First-principles data

Calculations on rhombohedral RbCmSe2 in R-3m with r2SCAN+rVV10 yield a m* of holes parallel to the (001) plane of 0.55 mₑ and an effective mass of holes in the c direction of 5.3 mₑ. Calculations on ABW-type LiZnAsO4·H2O with r²SCAN yield a mh* (∥ b) of 4.9 mₑ, an effective mass of holes in the c direction of 15 mₑ and an a-axis hole mass mh,a of 17 mₑ.